Simulation summary

compound	symmetry	functional	remark	density [g/cm³]
Bi12ZnO20	I23	r²SCAN	-	9.35
CaLa6OsI12	R-3	r2SCAN+rVV10	-	5.17
YTaIr2Al	I-4m2	r²SCAN	elastically unstable	11.9
Y2AuZn3	Fmmm	r²SCAN	-	7.81
ZnIn2CrF6	I4/mmm	r2SCAN+U	-	5.20
SrAgVTe3	P21/m	r2SCAN+rVV10	-	6.37
La2IrZn	P21/m	r²SCAN	elastically unstable	8.69
La2BiO5	P21/c	r²SCAN	-	7.31